Q: What does LAK ΔSCF on r2SCAN geometries give for a Zn atom (neighbours O at 1.91, 1.96, 2.01 and 2.08 Å; nearest metal Zn at 3.11 Å) in low-density amorphous InGaZnO4 (5.24 g/cm³) (no defects, quench #4) (remark: not checked against measurements; a learned potential made the glass)?
A: The core-level Zn 2p binding-energy shift (relative to its element's mean in the defect-free film) is -0.46 eV.